Calculated properties

* NiAlAsSe in P4/nmm: r2SCAN+rVV10 density 5.55 g/cm³, energy above competing phases 303 meV/atom, cohesive energy 3.96 eV/atom, states at Fermi level 0.33 per eV per atom